DFT results

r2SCAN+rVV10 gives a loss peak (mostly the O-H stretch of hydrogen-bonded OH bonded to Si) in the infrared difference spectrum (after less before, reacting groups only, field normal to the surface, 20 cm-1 line width) of the step O-H* + SiMe3(OMe) → O-SiMe2(OMe)* + CH4 on a-SiO2 surface at a coverage of 4.1 OH/nm² (1.5 nm² cell) (remark: such values missed their lab check in r2SCAN+rVV10; one small patch, and a learned potential made the glass; the product may have lower forms) a harmonic wavenumber of 3513 cm-1. rev-vdW-DF2 predicts that the band of the skeletal bend at C bonded to O and W (mixed with the skeletal bend at C bonded to O, two Ru and W; skeletal bend at W bonded to five C and four Ru; the lower in wavenumber of 2 such; 2 modes per cell) at the reacting site after the step W(CO)6 → W(CO)5* + CO* on uncovered (0001) face of ruthenium (1.0 nm² cell) (remark: such values missed their lab check in r2SCAN+rVV10; the product may have lower forms) has a harmonic wavenumber (intensity-weighted mean) of 357 cm-1. r2SCAN+rVV10 predicts that the band of the symmetric N-H stretch of weakly hydrogen-bonded NH2 bonded to Si (one mode per cell) at the reacting site after the step N-H* + RuCp2 → N-Ru(C5H5)* + CpH on β-Si3N4(0001) functionalized with NH2 at 6.0/nm² and NH at 6.0/nm² (1.5 nm² cell) (remark: such values missed their lab check in r2SCAN+rVV10; the product may have lower forms) has a harmonic wavenumber of 3455 cm-1 and a harmonic wavenumber with D in place of H of 2500 cm-1. RPBE at r2SCAN's lattice gives a pair made of a Hf atom occupying a La lattice site and interstitial H in hexagonal lanthanum oxide in P-3m1, No. 164 (charge +2, C1 symmetry, local vibrational mode: the 2nd highest of 3 found about its light atoms, a bend or wag of H across its bond to O) a harmonic wavenumber of 1066 cm-1. r2SCAN+rVV10 predicts that a gain peak (mostly the O-H stretch of OH bonded to Ga and W) in the infrared difference spectrum (after less before, reacting groups only, field normal to the surface, 20 cm-1 line width) of the step O-WF5* + H2O → O-WF4(OH)* + HF (earlier: WF6 binds at O-H and loses F as HF) on amorphous InGaZnO4 with 6.9 OH per nm² (1.2 nm² cell) (remark: such values missed their lab check in r2SCAN+rVV10; one small patch, and a learned potential made the glass; the product may have lower forms) has a harmonic wavenumber of 3797 cm-1. rev-vdW-DF2 gives the band of the antisymmetric C-H stretch of CH3 bonded to Ge (2 modes per cell) at the reacting site after the step GeH3CH3(g) → GeH2CH3* + H* (at the two atoms of one dimer (bare Si and bare Si)) on clean (2 × 1) Si(001) surface (2.4 nm² cell) (remark: the product may have lower forms) a harmonic wavenumber (intensity-weighted mean) of 3032 cm-1. DFT (PBEsol) predicts that a pair made of a Cl atom occupying a S lattice site and an O atom occupying a S lattice site in 2H-molybdenum disulfide in P6_3/mmc, No. 194 (2H polytype, at the measured lattice, charge 0, Cs symmetry, local vibrational mode: the 2nd highest of 3) has a harmonic wavenumber of 500 cm-1. PBEsol at r2SCAN's lattice gives a pair made of a B atom occupying a Ga lattice site and a Ca atom occupying a Ga lattice site in gallium nitride (GaN) (charge 0, Cs symmetry, local vibrational mode: the 3rd highest of 9, mostly of atoms other than the defect's B) a harmonic wavenumber of 809 cm-1. r2SCAN meta-GGA gives Sn on Ge's site next to interstitial Li in diamond-cubic Ge in Fd-3m (at the measured lattice, charge +1, C2v symmetry, local vibrational mode: the highest of 3) a harmonic wavenumber of 378 cm-1, a harmonic wavenumber (64-site cell, one k-point) of 383 cm-1 and a harmonic wavenumber (⁶Li in place of ⁷Li at the defect's Li) of 404 cm-1. HSE06 at r2SCAN's lattice predicts that N on O's site next to Si on Ga's site in β-Ga2O3 in C2/m (charge 0, at a 4-fold site of O and a 4-fold site of Ga, Cs symmetry, local vibrational mode: the highest of 4, shared by the defect's N and Si) (remark: its lab check passed, but had no case like this) has a harmonic wavenumber of 933 cm-1. rev-vdW-DF2 gives the band of the Hf-N stretch of N bonded to two C and Hf (mixed with the rock of CH3 bonded to N; rock of CH3 bonded to C; one mode per cell) at the reacting site after the step N-H* + Hf(NEtMe)4 → N-Hf(NEtMe)3* + HNEtMe on AlN(10-10), with one NH2 on each top Al and one H on each top N (0.9 nm² cell) (remark: the product may have lower forms) a harmonic wavenumber of 545 cm-1. r2SCAN+rVV10 gives the band of the bend of CH bonded to two C, Ir and Pt (mixed with the C-C stretch of CH bonded to two C and Pt; C-C stretch of CH2 bonded to C and Ir; the highest in wavenumber of 4 such; one mode per cell) at the reacting site after the step Pt(MeCp)Me3 → C9H15Pt* + H* (Pt(MeCp)Me3 dissociates at a C-H bond of the ring's methyl) on Ir(111), with a quarter layer of O in fcc hollows (2×2) (1.0 nm² cell) (remark: such values missed their lab check in r2SCAN+rVV10; the product may have lower forms) a harmonic wavenumber of 1190 cm-1. RPBE predicts that a vacancy of W next to interstitial H in 2H-WS2 in P63/mmc (2H polytype, at the measured lattice, charge -1, Cs symmetry, local vibrational mode: the 2nd highest of 3, a bend or wag of H across its bond to S) (remark: the ground state's spin is unsure) has a harmonic wavenumber of 684 cm-1. HSE06 at r2SCAN's lattice predicts that a pair made of an O atom occupying a P lattice site and a Si atom occupying an In lattice site in indium phosphide (InP) (charge +2, Cs symmetry, local vibrational mode: the 3rd highest of 7 found about its light atoms) (remark: the defect has a further local mode, which wasn't calculated) has a harmonic wavenumber (64-site cell, one k-point) of 407 cm-1. r2SCAN meta-GGA gives a pair made of a N atom occupying an O lattice site and interstitial H in cubic yttrium oxide (charge 0, C1 symmetry, local vibrational mode: the highest of 3, mainly a stretch of N-H) a harmonic wavenumber of 3279 cm-1, a harmonic wavenumber (D in place of the defect's H) of 2395 cm-1 and a harmonic wavenumber (¹⁵N in place of ¹⁴N at the defect's N) of 3272 cm-1. DFT (PBEsol) gives the band of the antisymmetric Ru-Al stretch of Al bonded to eight Al and Ru (mixed with the motion of the slab's own bonds; one mode per cell) at the reacting site after the step RuCp2 → Ru(C5H5)* + C5H5* on uncovered (111) face of aluminum (1.1 nm² cell) (remark: such values missed their lab check in r2SCAN+rVV10; the product may have lower forms; less sure, as it couples to atoms that were held) a harmonic wavenumber of 388 cm-1.